Compound, Symmetry, Theory, Computed Kane energy of the transition across the least direct gap [eV]
tetragonal MgIn2Te4, I-4, r²SCAN+rVV10, 6.98
α-CsSb, P212121, DFT-r2SCAN, 0.00